First-principles data

Task: estimate the r2SCAN result for the (010) surface of Sc3VN4 (Cmmm).
Answer: surface energy 1.4 J/m2

Q: What does PBEsol give for a (001) slab of TiTa4W3 (Pmmm, no. 47)?
A: The surface energy is 2.8 J/m2.